First-principles data

compound	system	functional	remark	result
surface reaction CCHCHCHC(C)CHC* + O* ⟶ CCHC(C)CHCHCC* + OH* on the Ru(0001) slab	-	harmonic transition-state theory on RPBE//rev-vdW-DF2	-	log10(kf/s⁻¹) at 200 °C, per site at unit coverages -6.5; log10(kf/s⁻¹) at 300 °C, per site at unit coverages -3.0; log10(kf/s⁻¹) at 400 °C, per site at unit coverages -0.5; log₁₀(k_−1/s⁻¹), reverse step, per site with θ = 1 for each reacting adsorbate, T = 300 °C 7.3
splitting of CH3NH* into co-products CH3* and NH* on the (321) face of molybdenum	-	harmonic transition-state theory on optB88-vdW//rev-vdW-DF2	the same calculation in rev-vdW-DF2 missed its lab check on barriers	log10(kf/s⁻¹) at 200 °C -1.5; log10(kf/s⁻¹) at 300 °C 1.2; log10(kf/s⁻¹) at 400 °C 3.0; log₁₀(k_−1/s⁻¹), reverse step, per site with θ = 1 for each reacting adsorbate, T = 300 °C -7.8
N2H4(ads) → NH2NH(ads) + H(ads) on Ir(111) at a F precoverage of 7.8 nm⁻²	simulation cell of 1.03 nm² in the surface plane	harmonic transition-state theory on RPBE//rev-vdW-DF2	the barrier may be too high, as the path starts above the reactants' lowest state	log10(kf/s⁻¹) at 200 °C -2.9; log10(kf/s⁻¹) at 300 °C 0.0; log10(kf/s⁻¹) at 400 °C 2.0; log₁₀(k_−1/s⁻¹), reverse step, per site with θ = 1 for each reacting adsorbate, T = 300 °C 3.8
the reaction CF* → C* + F* on Co(0001)	-	harmonic transition-state theory on r²SCAN+rVV10//rev-vdW-DF2	the same calculation in rev-vdW-DF2 missed its lab check on barriers	log10(kf/s⁻¹) at 200 °C -0.3; log10(kf/s⁻¹) at 300 °C 2.0; log10(kf/s⁻¹) at 400 °C 3.7; log₁₀(k_−1/s⁻¹), reverse step, per site with θ = 1 for each reacting adsorbate, T = 300 °C -1.8